Crystal & Space group & System & Method & Remark & Result \\
\hline
third intermediate in the aqueous cleavage of the Si-N bond of Si(NH2)3-N(CH3)SiH3 (a cluster model of SiCN) by HF & - & 3 further explicit waters, etchant at 1 mol/L, associative path; at this point: adduct & ωB97M-V/SMD//B3LYP-D4 & - & WBI(Si–N_leaving) 0.36; IAO-derived charge of the silicon center 1.76 e; charge of the departing N atom in the intrinsic atomic orbital basis -0.80 e; Wiberg index of the Si–F bond just formed 0.49 \\
aqueous cleavage of the Ge-Ge bond of Ge(GeH3)(OH)2-GeH3 (a cluster model of germanium) by water (helped by ethylenediamine) & - & 3 additional explicit water molecules, 1 M etchant, associative mechanism & r2SCAN-D4/SMD//B3LYP-D4 & this method missed its lab check; the change with temperature is unreliable; ωB97M-V's barriers for Ge and SiGe are far above those from measured etch rates & common logarithm of the transition-state theory (TST) rate per bond per second in 1 molar etchant at 80 °C 0.3 \\
the reaction NbH2* → NbH* + H* on Si-terminated NbSi2(10-12) & - & - & rev-vdW-DF2 & this method missed its lab check; the surface itself rearranges & forward barrier E$_{a}$,fwd, referenced to the adsorbed reactant 0.46 eV \\
gas-phase dissociative ionization e⁻ + tBuSH → (CH3)2CSH + CH3⁺ + 2 e⁻ & - & parent molecule: tert-butanethiol & B2GP-PLYP-D3(BJ)//ωB97X-D3(BJ) & not checked against measurements & 0 K thermochemical limit for the reaction 13.17 eV \\
the aqueous cleavage of the Ga-P bond of Ga(OH)2(H2O)-PH2 (a cluster model of GaP) by HF & - & 4 further explicit waters, etchant at 1 mol/L, a path on which the metal first binds the new group & ωB97M-V/C-PCM//B3LYP-D4 & this method missed its lab check; the change with temperature is unreliable; the metal has fewer neighbors than in many solids, so may react far more easily than its film; the metal may hold too few waters; ωB97M-V's barriers on metals are below measured ones & common logarithm of the transition-state theory (TST) rate per bond per second in 1 molar etchant at 80 °C 0.9 \\
gas-phase dissociation HfCpBr3 → HfCpBr2 + Br & - & - & B2GP-PLYP-D3(BJ)//ωB97X-D3(BJ) & not checked against measurements & 0 K bond dissociation energy 4.47 eV \\
single Pb atom on free-standing ML 1H-WS$_{2}$ with a pair of nearest-neighbour vacant S columns & - & - & RPBE on r2SCAN+rVV10 geometries & the same calculation in r2SCAN+rVV10 missed its lab check & binding energy at the global-minimum site with respect to the free atom, positive if bound 2.36 eV; saddle-point energy for permeation relative to the free atom 2.65 eV; energy relative to an adatom on the pristine sheet at its deepest site -1.93 eV; energy at the top of the pass-through path measured from the adatom state on the pristine monolayer 3.09 eV \\
free-standing (-111) slab of monoclinic (P21/c) HfO$_{2}$ with 5 cation layers & - & 2 F in place of one O, substitution density 4 per 44 Å² on each surface & r2SCAN+rVV10 & not checked against measurements; the k-mesh can miss a band edge & ionization energy averaged over both surfaces 10.00 eV; electron affinity referenced to the mean vacuum level of the two surfaces 5.27 eV; calculated band gap E$_{g}$ (counting any surface states) 4.73 eV \\
P21/c ZrO$_{2}$ with 6.25% of the cations replaced by Sc, charge-balanced by O vacancies at 1.56% site concentration & - & coherent with the (111) plane of the polar phase at +3% biaxial strain, in its own most stable orientation, one SQS supercell (Zr$_{30}$Sc$_{2}$O$_{63}$) & r2SCAN meta-GGA & not checked against measurements; the polar phase is strongly distorted & total energy relative to the ferroelectric orthorhombic (Pca2_1) film -38.7 meV per formula unit \\
gaseous TiCp2Cl⁻ & - & triplet, anion of: chlorobis(cyclopentadienyl)titanium & PBE0-D3(BJ)//ωB97X-D3(BJ) & the singlet is spin-contaminated, so the true gap may differ much & E(singlet) − E(triplet) 0.22 eV \\
reaction Ni(iPr-dad)2(g) + 6 Al(CH3)2Cl(g) → NiAl3(s) + 3 Al(CH3)Cl2(g) + 6 CH3CCH(g) + 3/2 C2H2(g) + 4 HCN(g) + 14 H2(g) & - & iPr-dad: 1,4-diisopropyl-1,4-diazabutadiene & ωB97M(2) with measured sublimation enthalpies and rev-vdW-DF2's formation energy of the solid & the same calculation in ωB97M-V missed its lab check & ΔH_298K for the reaction 22.19 eV \\
an adlayer of iPr-amd on Al-terminated θ-CuAl2(001) & - & 1.83 nm² cell, iPr-amd: N,N'-diisopropylacetamidinate & rev-vdW-DF2 & the surface itself rearranges; at best metastable in rev-vdW-DF2; may be far too high, as forms that rebuild the surface were set aside & Φ at 2.7 adsorbates per nm² 2.39 eV \\
adsorbate reaction SiCH3* + H* ⟶ CH4* + Si* on the (111) surface of copper & - & - & harmonic transition-state theory on optB88-vdW//rev-vdW-DF2 & the same calculation in rev-vdW-DF2 missed its lab check on barriers; only an estimate, as no saddle converged & base-10 logarithm of the per-site forward rate constant in s⁻¹ at 200 °C and unit coverages -8.8; base-10 logarithm of the per-site forward rate constant in s⁻¹ at 300 °C and unit coverages -5.1; base-10 logarithm of the per-site forward rate constant in s⁻¹ at 400 °C and unit coverages -2.5; 300 °C reverse rate constant per site at unit coverages, log10(k/s⁻¹) -4.0 \\
perovskite superlattice with SrTiO$_{3}$ and LaAlO$_{3}$ layered parallel to the (001) plane & - & period of 1 + 1 cation planes, relaxed to zero stress & HSE06 on r2SCAN+rVV10 geometries & not checked against measurements & energy measured from the phase-separated perovskites 0.5 SrTiO$_{3}$ + 0.5 LaAlO$_{3}$ 36.0 meV per formula unit \\
interstitial-type H defect near the boundary of non-crystalline HfO$_{2}$ on non-crystalline InGa$_{3}$Zn$_{2}$O$_{8}$ & - & site in a-HfO$_{2}$ at 6.0 Å from interface no. 2, bound to 1 O in the +1 state and to 2 Hf in the -1 state & HISS & one site in one model; shallow levels aren't counted & stable charge state across the a-InGa$_{3}$Zn$_{2}$O$_{8}$ band gap 1 e \\
gas-phase dissociation PCl2(NHtBu) → PCl(NHtBu) + Cl & - & - & r2SCAN-D4//ωB97X-D3(BJ) & not checked against measurements & 0 K bond dissociation energy 3.42 eV \\
amorphous In-Ga-Zn oxide (In:Ga:Zn = 5:1:3) & - & O atom (bonded to 2 Ga and 1 Zn; 2.69 Å from the defect) at interstitial H (charge -1; as H on metal; nearest metals In at 1.8 Å, Ga at 2.0 Å, Ga at 2.6 Å, Zn at 2.8 Å and In at 3.4 Å) & HSE06 on r2SCAN geometries & such values missed their lab check; a learned potential made the glass; usually not the lowest form at this charge & electric quadrupole coupling constant C_Q of the O-17 nucleus 4.85 MHz \\
cubic In$_{2}$O$_{3}$ & - & Mg atom occupying an In lattice site (Mg$_{\mathrm{In}}$), charge -1, on the In site with 6 O at 2.18 Å, atom: In with 6 O at 2.14 to 2.23 Å, 3.3 Å from the defect & HSE06 ΔSCF on r2SCAN geometries & such values missed their lab check, which had only other elements & In 3d XPS chemical shift vs. the equivalent site in the defect-free crystal -0.43 eV; In 3d XPS chemical shift vs. the mean of all indium sites in the defect-free crystal -0.42 eV \\
dissociation of adsorbed CH$_{3}$Cl into CH$_{3}$* and Cl* on Si-terminated Mo$_{3}$Si(110) & - & - & r2SCAN+rVV10//rev-vdW-DF2 & not checked against measurements & surface reaction energy ΔE, each adsorbate in its own cell -1.27 eV \\
2H-WS$_{2}$ & - & C–vacancy defect pair (C$_{\mathrm{S}}$–V$_{\mathrm{W}}$), 2H polytype, at the measured lattice, charge 0, atom: C with 3 S at 1.79 to 1.81 Å and 2 W at 2.21 to 2.62 Å, part of the defect & r2SCAN ΔSCF & such values missed their lab check & C 1s binding energy minus that of carbon substituting for sulfur in charge state -2 5.04 eV; initial-state contribution to the C 1s core-level shift relative to substitutional C on the S site in charge state -2 4.73 eV; C 1s XPS shift due to final-state effects (referenced to carbon substituting for sulfur in the -2 charge state) 0.31 eV \\
KCu4Sb2 & R-3m & r2SCAN structure & HSE06 + Boltzmann transport with a constant relaxation time & the same calculation in r2SCAN missed its lab check on Hall coefficients for a constant mean free path; the mean Hall coefficient's sign depends on the scattering that is assumed; so anisotropic that a polycrystal's value can lie far from the mean; numerically unsure, as it hardly conducts in one direction & ordinary low-field Hall coefficient R$_{H}$ for B ∥ a at 295 K (negative for electrons) -3.29 ×10⁻¹⁰ m³/C; ordinary part of the weak-field Hall coefficient at 295 K for H//c (R$_{H}$ < 0 if electron-like) 4.94 ×10⁻¹⁰ m³/C; directional mean of the ordinary Hall coefficient for ω$_{cτ}$ ≪ 1 at 295 K (R$_{H}$ < 0 for electrons) -0.549 ×10⁻¹⁰ m³/C \\
bare Ru(0001) & - & reaction Hf(OiPr)4 → C12H27HfO4* + H* (by C-H scission; Hf(OiPr)4 = tetraisopropoxohafnium) at a full inhibitor layer of butanethiol (bound by BuSH → C4H9S* + ½ H2; 5.7 per nm²), less one molecule per cell,, 1.57 nm² cell, gas at 10 Pa & transition-state theory on optB88-vdW//r2SCAN+rVV10 & not checked against measurements; an unconfirmed saddle; assumes that the H is carried off; with estimated vibrations & log10 of the site-normalised net rate (s⁻¹) at 150 °C, parallel reactions not considered -3.1; log10 of the site-normalised net rate (s⁻¹) at 250 °C, parallel reactions not considered -3.4; log10 of the site-normalised net rate (s⁻¹) at 350 °C, parallel reactions not considered -3.5 \\
β-Si$_{3}$N$_{4}$(0001) (6.0 NH$_{2}$/nm², 6.0 NH/nm²) & - & C atom (in C10H24N3W; bonded to N and 3 C; one of 2 alike) of the adsorbed product of the step N-H* + W(NtBu)2(NMe2)2 → N-W(NtBu)2(NMe2)* + HNMe2, areal coverage of 0.67 per square nanometer & PBEsol ΔSCF on r2SCAN+rVV10 geometries & not checked against measurements; the product may have lower forms & core-level C 1s binding-energy shift (relative to C bonded to N and 3 C in gaseous W(NtBu)2(NMe2)2) -0.90 eV \\
amorphous Ga-Zn oxide (Ga:Zn = 1:2) & - & O atom (neighbours Ga at 1.79 Å (which has 3 O), Zn at 1.94 Å (4 O), Zn at 1.96 Å (4 O); 3.23 Å from the defect) at an O vacancy (charge +1; the missing O was bonded to 1 Ga and 2 Zn; nearest metals Zn at 1.7 Å, Ga at 1.9 Å, Zn at 2.5 Å, Zn at 3.4 Å and Zn at 3.4 Å) & HSE06 on r2SCAN geometries & a learned potential made the glass; this form is never the stable one in HSE06 & integrated s spin density within the atom's PAW sphere 0.003 electrons; p-projected spin density integrated over the atomic PAW sphere 0.054 electrons \\
InGaZnO4 & P2/m & Li on Zn's site next to Si on Ga's site, Ga and Zn ordered in rows, charge +1, spin 1/2, about C1 symmetry, nucleus: Ga with 4 O at 1.84 to 1.87 Å, 2.66 Å from the atom with the most spin & HSE06 hybrid DFT & - & ⁶⁹Ga quadrupole coupling constant 8.55 MHz; electric field gradient asymmetry parameter 0.60; ∫(ρ↑ − ρ↓) dV over the atom's Voronoi cell -0.004 electrons; PAW-sphere s spin population of the atom -0.002 electrons; p-projected spin magnetization within the atom's PAW sphere -0.004 electrons; d-orbital spin population in the atom's PAW sphere 0.001 electrons \\
AlCl⁻ formation through loss of neutral OH in DEA to gaseous AlCl(OH) & - & - & r2SCAN-D4//ωB97X-D3(BJ) & not checked against measurements & 0 K thermochemical limit for the reaction 3.30 eV \\
Rh substituted at the Mo position in non-crystalline Mo$_{2}$C & - & averaged over sites & r2SCAN meta-GGA & not checked against measurements; a learned potential made the glass & substitutional energy with respect to bulk rhodium and bulk molybdenum 0.09 eV \\
an isolated pair of neutral Pd and Cd atoms & - & lowest electronic state found, classical scattering by the repulsive part of the potential, by centre-of-mass energy & scalar-relativistic ωB97M-V & not checked against measurements & momentum transfer cross-section σ$_{mt}$ at a collision energy of 100 eV 5.29 Å²; momentum transfer cross-section σ$_{mt}$ at a collision energy of 300 eV 3.38 Å²; momentum transfer cross-section σ$_{mt}$ at a collision energy of 1000 eV 1.88 Å²; momentum transfer cross-section σ$_{mt}$ at a collision energy of 3000 eV 1.04 Å² \\
cubic BAs & No. 216 & Be atom occupying a B lattice site (Be$_{\mathrm{B}}$), -1 charge state, 1 × 10²⁰ defects per cm³, at 300 K within the relaxation time approximation, excluding scattering by free carriers & PBEsol (partly with r2SCAN force constants) + T-matrix and Boltzmann transport & the same calculation in r2SCAN missed its lab check on dopants that give free carriers & frequency up to which the spectral thermal conductivity integrates to 50% of κ$_{lat}$ 4.1 THz; phonon MFP Λ at κ$_{cum}$/κ$_{L}$ = 50% 330 nm \\
clean TiN(100) & - & reaction [C4H7O]* + MoCl5 → Cl* + [C4H7O]MoCl4* at a full inhibitor layer of butanal (bound by butanal → C4H7O* + ½ H2; 5.6 per nm²), 1.78 nm² slab cell, gas phase at 10 Pa & transition-state theory on r2SCAN+rVV10 & not checked against measurements; each molecule is taken to wait as the bound ion; from a constrained structure, not a true saddle; other bonds change too; the adsorbed precursor is ionized, so this holds only at about one per cell; the top may be a constrained point on the way into the layer; with estimated vibrations & log10 of the site-normalised net rate (s⁻¹) at 250 °C, parallel reactions not considered -3.5; log10 of the site-normalised net rate (s⁻¹) at 400 °C, parallel reactions not considered -2.5; log10 of the site-normalised net rate (s⁻¹) at 550 °C, parallel reactions not considered -2.2 \\
additional silver atom in the amorphous Ru$_{50}$Ta$_{50}$ matrix & - & geometry-optimized from the largest cavities, site average & r2SCAN meta-GGA & a learned potential made the glass & Bader charge of Ag at the transition state of the easiest hop -0.59 e; atoms-in-molecules (AIM) volume of Ag at the saddle of the easiest diffusion jump 17.4 Å3; on-site magnetic moment of silver at the saddle point of the lowest-activation-energy hop 0.0 Bohr magnetons; nearest-neighbor distance of Ag at the saddle point of the lowest-barrier hop 2.54 angstrom \\
P21/c monoclinic ZrO$_{2}$ with 3.12% Al and 3.12% Ga cation-site substitution and 1.56% compensating O-site vacancies & - & zero pressure, one Zr$_{30}$AlGaO$_{63}$ SQS & HSE06 hybrid DFT & - & direction-averaged clamped-strain static permittivity 18.8; smallest principal static relative permittivity, strain-clamped 16.2; intermediate principal low-frequency dielectric constant at constant strain, ionic plus electronic 19.3; largest principal static dielectric constant at fixed strain 21.0 \\